Computed values

Formula & Symmetry & Case & Method & Remark & Result \\
\hline
MgTi2C & P6_3/mmc & neutral V_Mg center, 32-atom supercell & LDA & - & density of states within about 0.4 eV of the Fermi level 0.792 states/eV per atom \\
RhCo3Ni2Al6 (001) surface & C2/m & t_film = 18.3 Å & PBEsol & - & density of states within about 0.2 eV of the Fermi level 0.571 states/eV per atom; spin polarisation near the Fermi level 2.94 %; largest spin moment on one atom 0.200 μB \\
BeCd3Te4 & P-43m & Ga substituting for Cd, 1 in 12 & r2SCAN & doubtful & substitution energy 1.24 eV \\
RbLiSe & P4/nmm & neutral H interstitial, 24-atom cell, from the pure elements & r2SCAN & doubtful: it includes the strain energy of another functional's geometry & defect formation energy 2.16 eV \\
Zr3AlC2 MAX phase & - & Cr_Al center, sublattice concentration 1/6 & r²SCAN+rVV10 & - & substitution energy 2.03 eV \\
ScVO3 (001) surface & Pnma & t_film = 10.0 Å & HSE06 & - & largest spin moment on one atom 1.615 μB \\
Ag4CuIn3 & P3m1 & neutral V_Cu center, 32-atom supercell & r2SCAN & doubtful & density of states within about 0.4 eV of the Fermi level 0.284 states/eV per atom \\
Nb4ReMo & P2/m & - & r2SCAN & - & density of states within about 0.4 eV of the Fermi level 0.624 states/eV per atom \\
Rh2ZnPdBi8 & I4/mmm & - & r²SCAN+SOC & doubtful & density of states within about 0.4 eV of the Fermi level 0.363 states/eV per atom; energy of mixing from RhPdBi4 and RhZnBi4 in the P4/mmm structure -17.77 meV/atom \\
Sc2MnNiO6 & P21/c & (010) surface, 8.0 Å film & PBEsol & not the ground state & largest spin moment on one atom 2.543 μB \\
Sr3Mn2O7 & I4/mmm & neutral V_O center (site 3 of 3), 48-site supercell, all Δμ = 0 relative to the elemental phases & BEEF-vdW & not the ground state; doubtful: it includes the strain energy of another functional's geometry & defect formation energy 1.96 eV \\
ZrTiN2 & P4mm & neutral Zr-on-Ti antisite (site 3 of 3), 48-atom cell, from the pure elements & PET-OMat-S (machine-learned potential) & - & defect formation energy -0.16 eV \\
Nb2S & P4/nmm & - & r2SCAN & - & density of states within about 0.2 eV of the Fermi level 0.639 states/eV per atom \\
AgHS & C2/m & Se_S center, sublattice concentration 1/16 & r2SCAN & - & substitution energy 0.27 eV \\
monoclinic ZrO2 & P2_1/c & Lu_Zr center, 25% Lu doping & r²SCAN+D3(BJ)-ATM & - & net spin moment of the cell 1 μB; largest spin moment on one atom 0.309 μB \\
Hf4Mo3 & C2/m & - & r2SCAN & - & density of states within about 0.4 eV of the Fermi level 1.120 states/eV per atom \\
CdNiF4 (100) surface & Cmmm & t_film = 10.4 Å & PBEsol & - & largest spin moment on one atom 1.673 μB \\
MnFe3Pt2Al6 & I4mm & - & BEEF-vdW & doubtful: it includes the strain energy of another functional's geometry & energy of mixing from Fe2PtAl3 and Mn2PtAl3 in the P4/mmm structure 4.168 meV/atom \\
VMoO5 & P4/n & Te_Mo center, sublattice concentration 1/4 & HSE12 & - & net spin moment of the cell 2 μB; largest spin moment on one atom 0.507 μB \\
NiPtBi2 & P-3m1 & (11-20) surface, 4.3 Å film & HSE06 & - & theoretical band gap 0.00 eV \\
hexagonal-diamond Ge & - & Pt_Ge center, sublattice concentration 1/36 & r2SCAN & - & substitution energy 0.35 eV \\
GaAl5N4P2 & P3m1 & - & M05 & - & theoretical widest gap near the Fermi level 1.053 eV; theoretical gap between filled and empty levels 1.053 eV \\
MnFe2PtNi2 & P4mm & (110) surface, 3.7 Å film & N12 & not the ground state & net moment 1.86 μB/atom \\
In2GaAlNP3 & Cm & - & PET-OMAD-S (machine-learned potential) & - & energy of mixing from Ga3AlNP3 and In3AlNP3 in the R3m structure -43.52 meV/atom \\